{"formula": "PuSi", "sg": "Fm-3m", "xc": "r2SCAN", "remark": "not the ground state; doubtful", "Hill shear modulus [GPa]": 15.61, "Hill Young's modulus E_H [GPa]": 41.93, "Poisson's ratio from the Hill-averaged bulk and shear moduli": 0.343}
{"formula": "Pb2ZrTiN4", "sg": "P4mm", "xc": "HSE06", "mean atomic volume [Å³/atom]": 15.2}
{"formula": "AlCo3", "sg": "Pm-3m", "case": "+1.5% biaxial strain in the (001) plane", "xc": "PBEsol+SOC", "magnetization M [μB/atom]": 0.94}
{"formula": "Ir2CuAl4", "sg": "R-3m", "case": "+0.5% equibiaxial strain in (0001)", "xc": "r2SCAN", "a-axis lattice constant [angstrom]": 4.233, "cell length c [angstrom]": 19.90, "D_calc [g/cm3]": 8.970, "average nearest-neighbor distance ⟨d_NN⟩ [angstrom]": 2.506, "distance from iridium to the closest atom in its first coordination shell [angstrom]": 2.487, "longest Ir–neighbour distance in the first coordination sphere [angstrom]": 2.889}
{"formula": "V3Fe4Ga", "sg": "Pmmm", "xc": "r2SCAN", "remark": "doubtful", "magnetization M [μB/atom]": 0.55}
{"formula": "SnSiO4", "sg": "P312", "case": "+1.5% equibiaxial strain in (0001)", "xc": "SCAN+rVV10", "remark": "doubtful", "directionally averaged hole effective mass (harmonic mean) [m0]": 4.275}
{"formula": "Si6C5Sn", "sg": "P3m1", "xc": "r²SCAN+rVV10", "ΔE_f [eV/atom]": 0.48}
{"formula": "Cs3H2F", "sg": "Cmmm", "xc": "PBEsol", "mean atomic volume [Å³/atom]": 28.7}
{"formula": "NaMgSb", "sg": "P4/nmm", "case": "+2% uniaxial strain along [110]", "xc": "PBEsol", "remark": "doubtful", "ε_s": 17.7}
{"formula": "Sc3Cu4", "sg": "I4/mmm", "xc": "SevenNet-0 (machine-learned potential)", "Hill shear modulus [GPa]": 24.46, "Hill Young's modulus E_H [GPa]": 67.80, "second-order elastic constant C11 [GPa]": 126.7, "second-order elastic constant C12 [GPa]": 87.65, "second-order elastic constant C13 [GPa]": 88.28, "second-order elastic constant C33 [GPa]": 110.6}
{"formula": "CsH", "sg": "Fm-3m", "case": "constrained to the RbH lattice", "xc": "PET-OMat-S (machine-learned potential)", "speed of sound (longitudinal, polycrystalline) [km s⁻¹]": 2.695, "transverse wave speed c_T in a polycrystalline solid [km s⁻¹]": 1.458, "elastic Debye temperature θ_D [K]": 160.1}
{"formula": "thortveitite-type Sc2Ge2O7", "sg": "C2/m", "case": "at 6 GPa", "xc": "HSE06+BSE", "E_b (lowest direct exciton) [eV]": 0.961, "energy of the lowest optically active exciton [eV]": 5.705, "E_onset (α = 10 μm⁻¹) [eV]": 5.755, "reflectance R at λ = 589 nm [%]": 11.06, "n(589 nm)": 1.996, "measured": "Sc2Ge2O7 (C2/m) at ambient pressure: refractive index = 1.847"}
{"formula": "Mn8O", "sg": "Fm-3m", "xc": "PBEsol", "remark": "doubtful", "computed bandgap energy [eV]": 0.00}
{"formula": "Mn3CoGa4", "sg": "P4/mmm", "xc": "PBEsol", "D_calc [g/cm3]": 8.371, "average nearest-neighbor distance ⟨d_NN⟩ [angstrom]": 2.542, "a-axis lattice constant [angstrom]": 2.709, "cell length c [angstrom]": 13.58, "mean first-shell distance at the Ga site [angstrom]": 2.629}
{"formula": "In5Ga2As7", "sg": "R3m", "xc": "r2SCAN", "bulk modulus K [GPa]": 60}
{"formula": "Zr2Zn3Al3", "sg": "Pmmm", "case": "+0.75% equibiaxial strain in (100)", "xc": "GAM", "mean atomic volume [Å³/atom]": 16.9}